Computed values

Within DFT (r2SCAN), Ir4Be3Zn (P4/mmm) is found to have a shear modulus of 125 GPa and a Young's modulus of 323 GPa.
V₂Mn₃As₃ (P6₃/mcm) was studied in r2SCAN+rVV10, where its shear modulus equals 39 GPa and its Young's modulus equals 100 GPa.
Ni₃InSnSe₂ (R-3m) was studied in DFT (r2SCAN), where its volume equals 17.1 Å³ per atom.
CsOs₁₆Si₁₄Sb₂ (P4/mmm) was studied in DFT (r2SCAN), where its bulk modulus equals 130 GPa.
Li₂PbW₃O₁₂ (C2/c) was studied in r2SCAN+U, where its energy of a vacancy of O in a face equals 1.88 eV.
Within DFT (r2SCAN), Ta₃V₁₀S₂₄ (Cm) is found to have a bulk modulus of 43 GPa.
BaTi₆Tc₄Bi₂ (P4/mmm) was studied in DFT (r2SCAN), where its formation energy equals -0.59 eV per atom.
Within DFT (r2SCAN), Nb₂FeAl₃ (P6₃/mmc) is found to have a volume of 15.1 Å³ per atom.